Computed values

formula, symmetry, functional, calculated band gap [eV]
Na2SiSe3, P21/c, HSEsol, 2.9